tetragonal In3 Mg1 Na2 (space group P4/mmm) by GGA-PBEsol => resistivity at 300 K of a square wire 8 nm wide 13.9 μΩ cm
orthorhombic B2 Hf1 Mo1 Ti1 (space group Amm2) by GGA-PBEsol => resistivity at 300 K of a square wire 8 nm wide 17.4 μΩ cm
hexagonal As1 B1 Nb2 (space group P63/mmc) by GGA-PBEsol => resistivity at 300 K of a square wire 8 nm wide 26.7 μΩ cm
ThRh2Ge2 (space group I4/mmm) by GGA-PBEsol => resistivity at 300 K of a square wire 8 nm wide 26.7 μΩ cm
epsilon-NbN (space group P63/mmc) by GGA-PBEsol => resistivity at 300 K of a square wire 8 nm wide 50.0 μΩ cm
cubic In1 Rh2 Zn1 (space group Fm-3m) by GGA-PBEsol => resistivity at 300 K of a square wire 8 nm wide 21.7 μΩ cm
SrCaN (space group R3m) by GGA-PBEsol => resistivity at 300 K of a square wire 8 nm wide 28.9 μΩ cm
tetragonal Co4 Pa3 Sn4 Th1 (space group I-42m) by GGA-PBEsol => resistivity at 300 K of a square wire 8 nm wide 206.7 μΩ cm
HfZrS (space group P-6m2) by GGA-PBEsol => resistivity at 300 K of a square wire 8 nm wide 53.3 μΩ cm
tetragonal ordered CaMg0.5Cd0.5 (space group P4/mmm) by GGA-PBEsol => resistivity at 300 K of a square wire 8 nm wide 20.1 μΩ cm, product of density and phonon-limited resistivity at 300 K 39.4 μΩ cm g/cm³
tetragonal Co1 Ni1 P1 (space group P4/nmm) by GGA-PBEsol => resistivity at 300 K of a square wire 8 nm wide 53.1 μΩ cm
Os2VGa (space group Fm-3m) by GGA-PBEsol => resistivity at 300 K of a square wire 8 nm wide 51.0 μΩ cm